Computed values

compound; space group; case; method; remark; result
initially bare amorphous Al2O3, after adsorbing 2.7 HBr per nm²; -; 1.11 nm² cell; r2SCAN+rVV10; "a rebuilt layer, which a real surface needn't reach; from a provisional projection; one patch of a glass that a learned potential made"; "initial-state average ICOHP of the back bonds to Al left unbroken, for surface O that gains 1 added H neighbours -7.50 eV; ⟨ICOHP⟩ of intact O–Al backbonds, after modification, surface O with 1 added H -5.45 eV"
hydroxylated bixbyite In2O3(111), with 3.4 bridging OH per nm²; -; "reaction O-H* + (O)2InMe* → (O)3In* + CH4 (later ligand exchange; following O-H* + InMe3 → O-InMe2* + CH4 and then O-H* + O-InMe2* → (O)2InMe* + CH4; the grafted In is bonded to three O of the surface), 1.78 nm² cell"; HSE06-D3(BJ)//r2SCAN+rVV10; not checked against measurements; energy of reaction to the separated products, best of the sites examined 2.84 eV
gaseous Ta(NtBu)Br; -; name: bromo(tert-butylimido)tantalum; binary-encounter-Bethe (BEB) theory on G0W0 levels//ωB97X-D3(BJ); "not checked against measurements; a ground state's spin is unsure; spin-contaminated"; "maximum total electron-impact ionization cross section 24.1 Å²; electron impact energy at maximum σ_ion 66 eV"
α-cristobalite SiO2(101) with a single-silanol density of 4.9 nm⁻²; -; band of the torsion of OH bonded to Hf (one mode per cell) at the reacting site after the step Hf-O-H* + AlMe3 → Hf-O-AlMe2* + CH4 (earlier: HfCl4 binds at O-H and loses Cl as HCl, then H2O replaces the grafted group's Cl with OH, releasing HCl (three times)), 1.6 nm² cell; rev-vdW-DF2; "such values missed their lab check in r2SCAN+rVV10; the product may have lower forms; less sure, as it couples to atoms that were held"; ω_harm 366 cm^-1
reaction Co(iPr-dad)2* → Co(CH3CH(CH3)NCHCNCH(CH3)CH3)(iPr-dad)* + H* on Co/Si-terminated CoSi(100) precovered with 3.8 I per nm²; -; 1.56 nm² cell, iPr-dad: 1,4-diisopropyl-1,4-diazabutadiene; optB88-vdW//rev-vdW-DF2; "the same calculation in rev-vdW-DF2 missed its lab check on clean surfaces' barriers; the search may have missed a lower arrangement of the layer; it binds differently on the clean surface"; ΔEa,app (covered − clean), with gas-phase reference states -0.31 eV
amorphous In-Ga mixed oxide with a molar In-to-Ga ratio of 3:1; -; "O atom (bonded to 3 In and 1 Ga; 3.63 Å from the defect) at an O vacancy (charge 0; the missing O was bonded to 2 In and 2 Ga; nearest metals Ga at 1.5 Å, Ga at 1.7 Å, In at 2.5 Å, In at 2.7 Å and In at 3.6 Å)"; LAK on r2SCAN geometries; "such values missed their lab check; a learned potential made the glass"; C_Q(¹⁷O) -1.53 MHz
reaction Ti(cyclo[CCHCHCHCH])(N(CH3)2)3* → Ti(N(CH3)2)3* + cyclo[CCHCHCHCH]* on Si/Ti-terminated C54-TiSi2(131) (axes a < b < c); -; -; harmonic transition-state theory on r2SCAN+rVV10//rev-vdW-DF2; "the same calculation in rev-vdW-DF2 missed its lab check on barriers; an adsorbate's ring lies on the surface, and has nearly left its metal; the barrier may be too low, as DFT didn't follow the whole path"; "log10(k1/s⁻¹), forward step, T = 200 °C 7.9; log10(k1/s⁻¹), forward step, T = 300 °C 9.0; log10(k1/s⁻¹), forward step, T = 400 °C 9.7"
O vacancy with added H near the Si4O5N2/Si(001) interface; -; 4.7 Å into the amorphous Si4O5N2 from interface 1; hybrid DFT (HSE06); "one site in one model; one charge is only metastable; the passivant doesn't stay bonded at the defect; the defect moves or rebonds away from this site; its rebonding leaves an atom further out short of a bond; its depth differs with its charge; this method missed its lab check"; "+3/+2 trap level above the silicon valence band edge -0.71 eV; +3/+1 trap level above the silicon valence band edge -1.01 eV; +2/+1 trap level above the silicon valence band edge -1.30 eV"
bare Cu2O(111) surface; -; reaction Cu* + TaCl5(g) → [1 Ta in Cu's place, with 4 Cl adsorbed]* + CuCl(g) at a top Cu atom (originally bonded to 1 O), 1.24 nm² cell; HSE06-D3(BJ)//r2SCAN+rVV10; "not checked against measurements; a state may be metastable; another spin state is close in energy; its electronic state is in doubt; the new atom lies far from the old one's site"; reaction energy of the conversion -1.83 eV
nitrogen substituting for oxygen near the interface of amorphous SiO2 on amorphous InGaZnO4; -; 5.5 Å into the amorphous SiO2 from interface 1, at a site bonded to 2 Si; HISS; "one site in one model; a metastable level in HSE06; not converged with the cell's size; the same calculation in HSE06 missed its lab check"; ε(+2/+1) − E_VBM, a-InGaZnO4 2.25 eV
rutile TiO2; -; Ni at the Ti position, net spin 0 μB at charge 0 and 1 μB at charge -1; HISS; "the same atoms are lower as another defect; the spin is unsure; a lower electronic state was found; depends on the cell's size; such values missed their lab check"; vertical transition energy for radiative electron capture, initial charge state 0 2.36 eV
CH3OH* → CH3O* + H* on Mo(110) precovered with 6.2 I/nm²; -; 1.12 nm² cell; r2SCAN+rVV10//rev-vdW-DF2; "the same calculation in rev-vdW-DF2 missed its lab check on clean surfaces' barriers; any barrier to entering the layer is left out"; Ea,app (from the gas-phase reactant) -0.22 eV
amorphous Ta54N36O10; -; melt-quenched; DFT (PBEsol); a learned potential made the glass; g(EF) 0.38 states/(eV atom)
amorphous In-Ga mixed oxide with a molar In-to-Ga ratio of 1:5; -; mean spectrum of 8 random O atoms, defect-free, quenched sample 8, 1 eV broadening, energy scale calibrated to ZnO's measured peak; LAK with a full core hole on r2SCAN geometries; "such values missed their lab check; a learned potential made the glass"; "oxygen K-edge photoabsorption onset (defined by σ reaching 0.25 Mb) 532.57 eV; E_centroid (O K-edge XAS, 528–548 eV) 538.80 eV; X-ray energy at which the O K-edge absorption has its only peak 534.6 eV"
tetragonal W2N; I41/amd, no. 141; Si interstitial migration; DFT (r2SCAN); "not checked against measurements; the host's order may not be its lowest; the ideal crystal is unstable in this method; a lower, disordered structure isn't counted"; "migration energy in the (001) plane 1.74 eV; migration energy for three-dimensional diffusion 2.41 eV; solution energy at the highest saddle point, relative to bulk Si 6.34 eV"
Th diffusion along the coincidence interface of Ir(111) with N-terminated WC-type TaN(0001); -; matched at 16:13 surface cells, rotated by 13.9°, TaN strained by 2.7% and 2.7%; RPBE; "the same calculation in r2SCAN missed its lab check; an idealized interface; may depend on the cell's width"; "Arrhenius activation energy for diffusion along [-101], including any point-defect formation term 3.81 eV; activation energy difference relative to bulk diffusion, along the easiest direction 0.95 eV; effective boundary activation energy with segregation, Qgb + E_seg, minus the bulk activation energy (lowest-Q direction) -4.17 eV"
the reaction CH3N(C)CH2CNCH* → CH3N(C)CH2CNC* + H* on Co(0001); -; -; optB88-vdW//rev-vdW-DF2; not checked against measurements; energy of reaction with all species adsorbed separately -0.25 eV
amorphous In-Zn mixed oxide with a molar In-to-Zn ratio of 1:2; -; "O atom (bonded to 1 In and 3 Zn; 3.42 Å from the defect) at interstitial H (charge -1; as a hydroxyl; nearest metals Zn at 2.2 Å, Zn at 2.4 Å, Zn at 2.5 Å, Zn at 2.5 Å and Zn at 2.6 Å)"; DFT (r2SCAN); "such values missed their lab check; a learned potential made the glass; it may ionize in a larger cell; metals trap two of the electrons, and in HSE06 such forms are almost never as stable as charge +1; includes a lasting rearrangement of the glass"; "C_Q(¹⁷O) -2.37 MHz; electric-field-gradient (EFG) asymmetry η 0.67"
initially bare Si0.5Ge0.5(100), with buckled dimers (p(2×2)), after adsorbing 8.2 H per nm²; -; removal of one surface atom as SiH4(g), 1.23 nm² cell; RPBE//r2SCAN+rVV10; "not checked against measurements; a rebuilt layer, which a real surface needn't reach; an upper bound; one random arrangement of the alloy"; E_rem, lowest value among the sites found, any ligands sourced from the surface 2.76 eV
bare GaN(10-10) surface; -; ordered monolayer of the thiol C6H6S (R-SH → RS* + H*, R = phenyl, H* on a surface anion), 3.04 molecules per nm², 1 per cell; rev-vdW-DF2; not checked against measurements; "reaction energy per molecule relative to the uncoated surface and gas-phase molecules (negative = favorable) -3.01 eV; areal reaction energy ΔE/A (uncoated surface and gas as reference, ΔE < 0 favorable) -9.1 eV/nm²"
first transition state in the aqueous oxidation of the Si-C bond of Si(OSiH3)(OH)2-CH3 (a cluster model of a low-k organosilicate) by H2O2; -; "3 further explicit waters, etchant at 1 mol/L, multistep oxidation; at this point: Si-O forms and 2 H transfers"; B3LYP-D4/C-PCM; -; "Si–C distance to the leaving group 1.878 Å; imag. freq. (abs. value) 600 cm^-1; Si-O distance (forming bond) 1.918 Å; angle θ between the incipient bond and the bond to the leaving group (LG) 86 °"
amorphous In-Ga mixed oxide with a molar In-to-Ga ratio of 1:1; -; "In atom (bonded to 5 O; 3.61 Å from the defect) at an O vacancy (charge 0; the missing O was bonded to 3 Ga; nearest metals Ga at 1.5 Å, Ga at 1.6 Å, Ga at 2.4 Å, In at 3.4 Å and Ga at 3.4 Å)"; LAK on r2SCAN geometries; "such values missed their lab check, which had only other elements; a learned potential made the glass"; ¹¹⁵In quadrupolar coupling constant C_Q -294 MHz
thermal atomic layer deposition of Ni on Ni(111) from NiCl2 and H2O, with NiCl2 dosed first; -; doses: 10 Pa for 2 s then 100 Pa for 10 s, with 5 s purges; a mean-field microkinetic model on r2SCAN+rVV10//rev-vdW-DF2 (worse than guessing on published processes); "this model missed its lab check; growth may be false or begin too cold, as the functionals may put it too far downhill; self-limited growth, with solid NiO favoured"; net Ni atom uptake per ALD cycle at 400 °C 0.29 atoms/nm²
reaction Ni(CH2CHCH2)2(g) + 3 Al(CH3)3(g) → NiAl(s) + 2 Al(CH2CHCH2)(CH3)2(g) + 5/4 C2H4(g) + 5/2 CH4(g); -; -; RPBE//rev-vdW-DF2; this method missed its lab check, putting depositions too far uphill; "ΔE_rxn (electronic) -2.25 eV; ΔrG at 200 °C, pi = 1 bar for every gas -2.80 eV; ΔrG at 300 °C, pi = 1 bar for every gas -2.93 eV; ΔrG at 400 °C, pi = 1 bar for every gas -3.05 eV"
bare β-Si3N4(0001); -; "C atom (in C12H9Co2O6; bonded to 2 C and 2 Co) of reacted dicobalt hexacarbonyl tert-butylacetylene (split into C12H9Co2O6 (on N and Si) and H (on N)), coverage 0.67 per nm²"; PBEsol ΔSCF on r2SCAN+rVV10 geometries; "its lab check passed, but had no case like this; the surface is metastable, as it has a lower form; other products may be lower"; C 1s binding energy (referenced to the vacuum level of the adsorbate-free surface, calibrated to one measured line) 289.69 eV
Ru(C2H5)Cl(CO)3 adsorbed on the Al/Ru termination of RuAl(110); -; -; rev-vdW-DF2; a ligand is bound by another atom than usual; "max. Ru-C bond length (adsorbate) 2.14 Å; C-C bond length of the adsorbed species 1.51 Å; r(Ru–O) within the adsorbate 2.29 Å; r(C–O) within the adsorbate 1.24 Å; r(Ru–Cl) within the adsorbate 2.60 Å"
β-Ga2O3; C2/m; Pd on Ga's site, on the Ga site with 6 O neighbours at a mean 2.00 Å, net spin 1 μB at charge 0 and 2 μB at charge -1; DD-r2SCAN; -; "(0/-1) charge transition level above the VBM 3.51 eV; (0/-1) charge transition level below the CBM 2.03 eV"
a Ge dangling bond (backed by three Ge) with N in place of the Ge near the interface of GeO2 on Ge(001); -; 0.8 Å into the Ge from interface 1; hybrid DFT (HSE06); "one site in one model; not checked against measurements"; passivation reaction energy (negative if exothermic) exchanging atoms with N2 molecules and Ge (Fermi level at mid-gap of Ge) 0.42 eV
fluorinated (-111)-oriented slab of monoclinic HfO2 with 18.3 × 10¹⁴ fluorine atoms per cm²; -; "reaction Hf(CO)* + CO(g) → Hf(CO)2* at a top Hf atom (originally bonded to 6 F; already out on the surface, 6.3 Å from its lattice site), in a rebuilt form of the surface, 1.31 nm² cell"; HSE06-D3(BJ)//r2SCAN+rVV10; "not checked against measurements; a state may be metastable; the surface has many rebuilt forms, and lower ones may exist; the surface is metastable, as it has a lower form"; energy of reaction for ligand uptake -0.34 eV
cubic AlAs; F-43m, no. 216; aluminum recoil atom, bonded to 4 As, 144-atom cell at 0 K, kicked about 3° off [100], 53° from pointing at a bonded neighbour, on a line that passes 1.8 Å from the As atom 4.3 Å ahead, one trajectory after a recoil of 24.8 eV; r2SCAN molecular dynamics; -; "ΔE_pot at 405.93 fs (relative to the pristine crystal) 12.54 eV; ΔE_pot at 610.46 fs (relative to the pristine crystal) 10.83 eV; ΔE_pot at 912.38 fs (relative to the pristine crystal) 9.56 eV"
thermal ALD of Ir on Ir(111) using IrF6 followed by AlH3(N(CH3)3); -; doses: 10 Pa for 2 s then 100 Pa for 10 s, with 5 s purges; a mean-field microkinetic model on r2SCAN+rVV10//rev-vdW-DF2 (worse than guessing on published processes); "this model missed its lab check; some by-products' volatility is assumed; no growth of Ir, with solid C favoured; that may be false, as this functional puts deposition too far uphill; the co-reactant alone keeps depositing its own metal"; net Ir atom uptake per ALD cycle at 400 °C 0.00 atoms/nm²
zircon-type ZrSiO4; -; complex formed by P at the Si position and Al at the Si position, charge +1, spin 1/2, about Cs symmetry, nucleus: P with 4 O at 1.54 Å, part of the defect, 5.24 Å from the atom with the most spin; hybrid DFT (HSE06); -; spin-up minus spin-down electron count in the atom's Voronoi cell 0.000 electrons